Computed values

Formula, Space group, System, Functional, Remark, Result
oxygen vacancy in 5:1:3 amorphous In-Ga-Zn oxide (In:Ga:Zn cation ratio), -, "mean over samples, E_F = E_CBM, vs. ½O₂", HISS, a learned potential made the glass; not checked against measurements, formation energy at the most stable site (charge +2) 2.36 eV; formation energy at the most stable site (charge 0) 2.69 eV
In-Ga-O in the amorphous phase (In:Ga at. ratio 2:1), -, "Ga atom (bonded to 4 O; 2.35 Å from the defect) at interstitial H (charge -1; as a hydroxyl; nearest metals Ga at 2.3 Å, In at 2.6 Å, Ga at 2.7 Å, In at 3.0 Å and Ga at 3.5 Å)", HSE06 on r2SCAN geometries, "such values missed their lab check; a learned potential made the glass; it may ionize in a larger cell; metals trap two of the electrons, and in HSE06 such forms are almost never as stable as charge +1; includes a lasting rearrangement of the glass; the sign means little, as η is near 1", quadrupole coupling C_Q of ⁷¹Ga -14.7 MHz
"HCOOH adsorbed on Si0.5Ge0.5(100)-(2×1), with one Cl on each dimer atom", -, "coverage 0.82 per nm², intact", r2SCAN+rVV10, one random arrangement of the alloy, "shortest hydrogen bond (O-H···Cl, from the adsorbate's H to the acceptor) 2.16 Å; largest change in C-O bond length on adsorption -0.029 Å; largest change in O-H bond length on adsorption 0.013 Å; largest change in C-H bond length on adsorption -0.004 Å"
orthorhombic GaNiY, Pnma, "DFT-r2SCAN optimised structure, b_0 < a_0 < c_0", r²SCAN, -, ballistic conductance per area (across the (001) plane) 0.373 ×10¹⁵ S/m²; ballistic conductance per area (across the (100) plane) 0.472 ×10¹⁵ S/m²; ballistic conductance per area (across the (010) plane) 0.528 ×10¹⁵ S/m²; ballistic conductance per area (across the (110) plane) 0.530 ×10¹⁵ S/m²; ballistic conductance per area (across the (101) plane) 0.443 ×10¹⁵ S/m²; ballistic conductance per area (across the (011) plane) 0.495 ×10¹⁵ S/m²
hydrogenated amorphous silicon carbide (SiC:H) with 42% H (modelled as Si40C44H60), -, "reaction Si-Si + H2 → Si-H + H-Si of one molecule with one Si-Si bond, at one 2.28 Å bond picked as typical, with the attacked Si bonded to 2 C and 2 Si, and the leaving Si to 3 C and 1 Si at angles of 103°, 112° and 117° to the bond, in the product", r2SCAN+rVV10, the glass is a bond-switching model, distance from the attacked Si to the leaving Si 3.22 Å; distance from the attacked Si to the molecule's attacking H 1.49 Å; distance from the molecule's attacking H to the transferred H 3.41 Å; distance from the leaving Si to the transferred H 1.47 Å
amorphous SiO₂ surface bearing 4.1 OH groups per nm², -, "reaction O-H* + MoO2Cl2 → O-MoO2Cl* + HCl at a full inhibitor layer of butanoic acid (bound by nPrCOOH + OH* → C4H7O2* + H2O; 3.4 per nm²), simulation cell cross-section 1.45 nm²", r2SCAN+rVV10, not checked against measurements; one patch of a glass that a learned potential made; the separated products may be too high; the slab has a lower form, reaction energy (from the separated reactants to the separated products) 0.69 eV
gaseous IrH(PF3)3, -, name: hydridotris(trifluorophosphine)iridium, binary-encounter-Bethe (BEB) theory on Hartree-Fock orbitals with an ωB97M-V threshold, not checked against measurements; Hartree-Fock's electronic state may differ from DFT's, total electron-impact ionization cross section at 70 eV 19.1 Å²; total electron-impact ionization cross section at 100 eV 20.2 Å²; total electron-impact ionization cross section at 200 eV 18.1 Å²; total electron-impact ionization cross section at 500 eV 11.8 Å²; total electron-impact ionization cross section at 1000 eV 7.46 Å²
coherent epitaxial Ni film on Pd(100), -, -, GGA-PBEsol, the same calculation in r2SCAN+rVV10 missed its lab check on wetting, "energy per atom to add monolayer 1 from the unstrained bulk metal (negative if it wets) 0.38 eV; energy per atom to add monolayer 2 from the unstrained bulk metal 0.06 eV; energy per atom to add monolayer 3 from the unstrained bulk metal 0.14 eV; change in surface energy from the first monolayer, against the bulk metal 0.81 J/m²; binding energy per atom of the first monolayer against free atoms (positive if bound) 5.08 eV; energy per atom to bury the first monolayer under the substrate's top layer -0.41 eV"